{"formula": "CaP", "sg": "P-6m2, #187", "xc": "r²SCAN", "remark": "signs depend on the cell's orientation", "second harmonic generation (SHG) coefficient d22 [pm/V]": -9.76}
{"formula": "LaSnF7", "sg": "P2_1, #4", "xc": "r²SCAN", "remark": "signs depend on the cell's orientation", "second harmonic generation (SHG) coefficient d22 [pm/V]": -0.34, "second harmonic generation (SHG) coefficient d23 [pm/V]": 0.08, "second harmonic generation (SHG) coefficient d16 [pm/V]": 0.08, "second harmonic generation (SHG) coefficient d14 [pm/V]": 0.08}
{"formula": "Mg2CdSeS2", "sg": "Cmc2_1, #36", "xc": "r²SCAN", "remark": "signs depend on the cell's orientation", "second harmonic generation (SHG) coefficient d33 [pm/V]": 4.47, "second harmonic generation (SHG) coefficient d32 [pm/V]": -2.71, "second harmonic generation (SHG) coefficient d31 [pm/V]": -2.41}
{"formula": "ZnBeGe2N4", "sg": "I-4, #82", "xc": "r²SCAN", "remark": "signs depend on the cell's orientation", "second harmonic generation (SHG) coefficient d14 [pm/V]": -4.64, "second harmonic generation (SHG) coefficient d31 [pm/V]": 0.30}
{"formula": "Ag2TeSeS2", "sg": "Cc, #9", "xc": "r²SCAN", "remark": "signs depend on the cell's orientation", "second harmonic generation (SHG) coefficient d13 [pm/V]": 74.1, "second harmonic generation (SHG) coefficient d33 [pm/V]": -60.8, "second harmonic generation (SHG) coefficient d32 [pm/V]": -39.6, "second harmonic generation (SHG) coefficient d31 [pm/V]": -34.2, "second harmonic generation (SHG) coefficient d11 [pm/V]": -31.9, "second harmonic generation (SHG) coefficient d12 [pm/V]": 21.8}
{"formula": "ZnS", "sg": "P3m1", "xc": "r²SCAN", "remark": "signs depend on the cell's orientation", "second harmonic generation (SHG) coefficient d33 [pm/V]": 11.5, "second harmonic generation (SHG) coefficient d31 [pm/V]": -5.44, "second harmonic generation (SHG) coefficient d22 [pm/V]": -4.88}
{"formula": "Ca2ZnAs2", "sg": "Cmc2_1, #36", "xc": "r²SCAN", "remark": "signs depend on the cell's orientation", "second harmonic generation (SHG) coefficient d33 [pm/V]": -29.9, "second harmonic generation (SHG) coefficient d32 [pm/V]": -4.74, "second harmonic generation (SHG) coefficient d31 [pm/V]": 3.55}
{"formula": "Ag3TaSe2S2", "sg": "Cmm2", "xc": "r²SCAN", "remark": "signs depend on the cell's orientation", "second harmonic generation (SHG) coefficient d33 [pm/V]": -5.14, "second harmonic generation (SHG) coefficient d31 [pm/V]": 3.85, "second harmonic generation (SHG) coefficient d32 [pm/V]": -2.46}
{"formula": "CaWON2", "sg": "P1, #1", "xc": "r²SCAN", "remark": "signs depend on the cell's orientation", "second harmonic generation (SHG) coefficient d33 [pm/V]": 98.7, "second harmonic generation (SHG) coefficient d31 [pm/V]": 58.4, "second harmonic generation (SHG) coefficient d22 [pm/V]": -42.4, "second harmonic generation (SHG) coefficient d32 [pm/V]": 24.2, "second harmonic generation (SHG) coefficient d11 [pm/V]": 15.2, "second harmonic generation (SHG) coefficient d23 [pm/V]": -12.4}
{"formula": "CdZnTe2", "sg": "R3m, #160", "xc": "r²SCAN", "remark": "signs depend on the cell's orientation", "second harmonic generation (SHG) coefficient d33 [pm/V]": 85.3, "second harmonic generation (SHG) coefficient d22 [pm/V]": -48.5, "second harmonic generation (SHG) coefficient d31 [pm/V]": -32.5}
{"formula": "Y4Al4O11", "sg": "P1", "xc": "r²SCAN", "remark": "signs depend on the cell's orientation", "second harmonic generation (SHG) coefficient d11 [pm/V]": -1.71, "second harmonic generation (SHG) coefficient d23 [pm/V]": -1.24, "second harmonic generation (SHG) coefficient d13 [pm/V]": -0.67, "second harmonic generation (SHG) coefficient d31 [pm/V]": 0.33}
{"formula": "ZnCr2O7", "sg": "P2_1, #4", "xc": "r²SCAN", "remark": "signs depend on the cell's orientation", "second harmonic generation (SHG) coefficient d22 [pm/V]": -3.08, "second harmonic generation (SHG) coefficient d16 [pm/V]": -0.58, "second harmonic generation (SHG) coefficient d23 [pm/V]": 0.42, "second harmonic generation (SHG) coefficient d14 [pm/V]": -0.25}
{"formula": "Pb3SnTe4", "sg": "Pmn21", "xc": "r²SCAN", "remark": "signs depend on the cell's orientation", "second harmonic generation (SHG) coefficient d33 [pm/V]": -419, "second harmonic generation (SHG) coefficient d32 [pm/V]": 12.6, "second harmonic generation (SHG) coefficient d31 [pm/V]": -2.37}
{"formula": "Ag2Bi2O2SeS", "sg": "P4mm", "xc": "r²SCAN", "remark": "signs depend on the cell's orientation", "second harmonic generation (SHG) coefficient d33 [pm/V]": -10.4, "second harmonic generation (SHG) coefficient d31 [pm/V]": 6.88}
{"formula": "SrBi2Ta2O9", "sg": "Cmc21", "xc": "r²SCAN", "remark": "signs depend on the cell's orientation", "second harmonic generation (SHG) coefficient d33 [pm/V]": -3.44, "second harmonic generation (SHG) coefficient d32 [pm/V]": 2.20, "second harmonic generation (SHG) coefficient d31 [pm/V]": 0.10}
{"formula": "Ba4Si2Te5Se3", "sg": "P1, #1", "xc": "r²SCAN", "remark": "signs depend on the cell's orientation", "second harmonic generation (SHG) coefficient d22 [pm/V]": 4.69, "second harmonic generation (SHG) coefficient d13 [pm/V]": 4.69, "second harmonic generation (SHG) coefficient d16 [pm/V]": 3.09, "second harmonic generation (SHG) coefficient d23 [pm/V]": 2.80, "second harmonic generation (SHG) coefficient d33 [pm/V]": -2.64, "second harmonic generation (SHG) coefficient d11 [pm/V]": -2.61}
{"formula": "Na2ZnSiO4", "sg": "Pna2_1, #33", "xc": "r²SCAN", "remark": "signs depend on the cell's orientation", "second harmonic generation (SHG) coefficient d31 [pm/V]": 0.31, "second harmonic generation (SHG) coefficient d32 [pm/V]": -0.29, "second harmonic generation (SHG) coefficient d33 [pm/V]": 0.05}
{"formula": "Au2(SeO3)2(SeO4)", "sg": "Cmc21", "xc": "r²SCAN", "remark": "signs depend on the cell's orientation", "second harmonic generation (SHG) coefficient d31 [pm/V]": 3.16, "second harmonic generation (SHG) coefficient d32 [pm/V]": 2.58, "second harmonic generation (SHG) coefficient d33 [pm/V]": -1.20}
{"formula": "RbZn2(BO3)Br2", "sg": "R32, #155", "xc": "r²SCAN", "remark": "signs depend on the cell's orientation", "second harmonic generation (SHG) coefficient d11 [pm/V]": 0.64}
{"formula": "Ba(OH)2·H2O", "sg": "Pmc2_1, #26", "xc": "r²SCAN", "remark": "signs depend on the cell's orientation", "second harmonic generation (SHG) coefficient d32 [pm/V]": 0.76, "second harmonic generation (SHG) coefficient d33 [pm/V]": 0.36, "second harmonic generation (SHG) coefficient d31 [pm/V]": 0.27}
{"formula": "LaY3(BO3)4", "sg": "R32, #155", "xc": "r²SCAN", "remark": "signs depend on the cell's orientation", "second harmonic generation (SHG) coefficient d11 [pm/V]": 2.42}
{"formula": "CdAsP", "sg": "I212121", "xc": "r²SCAN", "remark": "signs depend on the cell's orientation", "second harmonic generation (SHG) coefficient d14 [pm/V]": -4.95}
{"formula": "Na2ZnSi3O8", "sg": "P21", "xc": "r²SCAN", "remark": "signs depend on the cell's orientation", "second harmonic generation (SHG) coefficient d23 [pm/V]": 0.15, "second harmonic generation (SHG) coefficient d16 [pm/V]": 0.08, "second harmonic generation (SHG) coefficient d14 [pm/V]": 0.07, "second harmonic generation (SHG) coefficient d22 [pm/V]": -0.01}
{"formula": "CaAl2As2O7", "sg": "R32", "xc": "r²SCAN", "remark": "signs depend on the cell's orientation", "second harmonic generation (SHG) coefficient d11 [pm/V]": 1.73}
{"formula": "BeSiP2", "sg": "I-42d", "xc": "r²SCAN", "remark": "signs depend on the cell's orientation", "second harmonic generation (SHG) coefficient d14 [pm/V]": 20.1}
{"formula": "Sn4Se3S", "sg": "Pm", "xc": "r²SCAN", "remark": "signs depend on the cell's orientation", "second harmonic generation (SHG) coefficient d12 [pm/V]": -11.2, "second harmonic generation (SHG) coefficient d33 [pm/V]": -8.05, "second harmonic generation (SHG) coefficient d32 [pm/V]": 3.15, "second harmonic generation (SHG) coefficient d13 [pm/V]": -2.90, "second harmonic generation (SHG) coefficient d11 [pm/V]": -2.72, "second harmonic generation (SHG) coefficient d31 [pm/V]": 0.25}
{"formula": "La3Y13O24", "sg": "P1, #1", "xc": "r²SCAN", "remark": "signs depend on the cell's orientation", "second harmonic generation (SHG) coefficient d13 [pm/V]": -0.05, "second harmonic generation (SHG) coefficient d16 [pm/V]": -0.04, "second harmonic generation (SHG) coefficient d32 [pm/V]": -0.04, "second harmonic generation (SHG) coefficient d31 [pm/V]": 0.02}
{"formula": "Sr2MgAs2", "sg": "Cmc2_1, #36", "xc": "r²SCAN", "remark": "signs depend on the cell's orientation", "second harmonic generation (SHG) coefficient d32 [pm/V]": -7.01, "second harmonic generation (SHG) coefficient d33 [pm/V]": -4.69, "second harmonic generation (SHG) coefficient d31 [pm/V]": 0.09}
{"formula": "Hg(OH)F", "sg": "P2_12_12_1, #19", "xc": "r²SCAN", "remark": "signs depend on the cell's orientation", "second harmonic generation (SHG) coefficient d14 [pm/V]": 0.75}
{"formula": "Na3NpO4(OH)2", "sg": "Fdd2", "xc": "r²SCAN", "remark": "signs depend on the cell's orientation", "second harmonic generation (SHG) coefficient d32 [pm/V]": -1.50, "second harmonic generation (SHG) coefficient d31 [pm/V]": -0.69, "second harmonic generation (SHG) coefficient d33 [pm/V]": 0.58}
{"formula": "Hf7ZrO16", "sg": "P1", "xc": "r²SCAN", "remark": "signs depend on the cell's orientation", "second harmonic generation (SHG) coefficient d32 [pm/V]": 0.14, "second harmonic generation (SHG) coefficient d14 [pm/V]": 0.09, "second harmonic generation (SHG) coefficient d33 [pm/V]": -0.08, "second harmonic generation (SHG) coefficient d31 [pm/V]": -0.03}
{"formula": "BiScS3", "sg": "R3c", "xc": "r²SCAN", "remark": "signs depend on the cell's orientation", "second harmonic generation (SHG) coefficient d33 [pm/V]": -8.24, "second harmonic generation (SHG) coefficient d31 [pm/V]": 0.91, "second harmonic generation (SHG) coefficient d22 [pm/V]": 0.22}